Computed values

Formula & Space group & Case & Functional & Remark & Result \\
\hline
GaAl4PAs4 & Cm & (010) surface, 4.0 Å film & DFT (LDA) & - & ionisation energy 5.84 eV \\
MgZr & P4/nmm & (001) surface, 9.5 Å film & r2SCAN+SOC & doubtful: it includes the strain energy of another functional's geometry & surface energy γ 0.94 J m-2 \\